Computed values

half-Heusler TmPtSb
functional: r²SCAN
volume: 24 Å³/atom

hexagonal KSrSb in P63/mmc, hexagonal, (10-10) facet, slab thickness = 15.0 Å
functional: r²SCAN
mean distance to the nearest neighbour: 3.327 Å
distance between the film's outermost nuclei: 13.46 Å
shortest distance between two atoms: 3.238 Å

triclinic Sr2CrN3 in P-1, triclinic, (001) facet, slab thickness = 12.1 Å
functional: HSE
theoretical smallest direct gap: 2.337 eV

cubic YHfCo4 in F-43m, cubic
functional: GGA-PBEsol
density of states within about 0.4 eV of the Fermi level: 1.240 states/eV per atom
spin polarisation near the Fermi level: -38.64 %
largest spin moment on one atom: 0.846 μB

tetragonal YbBi2O4I in P4/mmm, tetragonal, neutral bismuth antisite on the iodine site, 32-site supercell
functional: GGA-PBEsol
density of states within about 0.4 eV of the Fermi level: 2.073 states/eV per atom

monoclinic RuAgO4 in C2/c, monoclinic, neutral helium at an interstitial site, 24-site supercell
functional: HSEsol
density of states within about 0.4 eV of the Fermi level: 0.255 states/eV per atom

hexagonal CoNi in P-6m2, hexagonal, (11-20) facet, slab thickness = 3.7 Å
functional: GGA-PBEsol
net magnetic moment: 1.4 μB/atom

ScIBr in P21/m, sheet, 1 layer
functional: LDA
theoretical band gap: 0.0 eV

orthorhombic LuSeO3Cl in Pnma, orthorhombic, (010) facet, slab thickness = 10.2 Å
functional: HSE
electron affinity: 2.4 eV

tetragonal ScZrZn2 in P4/mmm, tetragonal
functional: HISS
density of states within about 0.4 eV of the Fermi level: 0.513 states/eV per atom

orthorhombic Ga3Al5P8 in Amm2, orthorhombic, tin at the gallium position (site 2 of 2), 1-in-6 replacement
functional: PBEsol+D3(BJ)
theoretical widest gap near the Fermi level: 1.372 eV
theoretical gap between filled and empty levels: 0.000 eV

Cd2Zn2S3Te in R3m, (11-20) surface, 4.0 Å film
functional: HSE
theoretical smallest direct gap: 3.377 eV

La2Pd3CuAl4 in P-4m2, Ni substituting for Cu, 1 in 4
functional: BEEF-vdW
remark: doubtful: it includes the strain energy of another functional's geometry
substitution energy: -0.4 eV

Hf5N4 in I4/m
functional: GGA-PBEsol
density of states within about 0.2 eV of the Fermi level: 0.438 states/eV per atom

tetragonal Y5RuAg4 in P4/mmm, tetragonal
functional: HSE
theoretical band gap: 0.0 eV

CsNa2Bi in P-3m1, neutral Na vacancy (6-fold site), 32-atom cell
functional: r²SCAN
mean outward shift of the defect site's first shell of neighbours: -0.225 Å
largest shift of a host atom: 0.570 Å

tetradymite-type Bi2Se2Te, silver at the bismuth position, 1-in-14 replacement
functional: HSE06+D3(BJ)
remark: doubtful: it includes the strain energy of another functional's geometry
substitution energy: 1.8 eV

tetragonal Mg2AgAlSe4 in I-42m, tetragonal, (100) facet, slab thickness = 11.9 Å
functional: r²SCAN
theoretical smallest direct gap: 1.751 eV

tetragonal Hf2TiNbN4 in I-4m2, tetragonal
functional: r²SCAN
lattice constant a: 4.442 Å
lattice constant c: 8.860 Å
density: 10.52 g/cm³
mean distance to the nearest neighbour: 2.197 Å
shortest distance between two atoms: 2.186 Å

triclinic bismuth orthotantalate in P-1, triclinic, strontium at the tantalum position (site 1 of 2), 1-in-4 replacement
functional: WC
net spin moment of the cell: 0.999 μB
largest spin moment on one atom: 0.195 μB

Pt3Ag2 in R-3m
functional: HSE
remark: doubtful: it includes the strain energy of another functional's geometry
formation energy: 0.0 eV/atom

monoclinic HgGa2Se2 in C2/m, monoclinic
functional: GGA-PBEsol
remark: without LO-TO splitting
highest zone-center phonon frequency: 305 cm-1

YLu3Ni16Cd4 in P-43m
functional: r²SCAN
density: 10.01 g/cm³
mean distance to the nearest neighbour: 2.571 Å
lattice constant a: 6.927 Å
mean distance from Y to its 16 nearest neighbours: 2.920 Å
mean distance from Lu to its 16 nearest neighbours: 2.900 Å

Mg2Ga in P31m, neutral Mg vacancy (13-fold site), 54-atom cell
functional: GGA-PBEsol
density of states within about 0.4 eV of the Fermi level: 0.360 states/eV per atom